DFT results

Crystal  Space group  Case  Method  Remark  Result
Al₃GaBP₅  Cm  uniaxially strained by +1% along [001]  HSE06  -  computed minimum direct band gap 1.841 eV; total energy per atom referenced to zero strain 0.705 meV/atom; uniaxial tensile stress (negative in compression) 1.251 GPa
NbV₃Rh₁₂  Im-3m  -  PBEsol  -  formation enthalpy -0.42 eV per atom
ZrCoGa₅  P4/mmm  -  optB88-vdW  doubtful: it includes the strain energy of another functional's geometry  formation enthalpy -0.35 eV per atom
NaGaTe2  I4/mcm  on the lattice of InGaTe2  HSEsol  -  computed minimum direct band gap 0.984 eV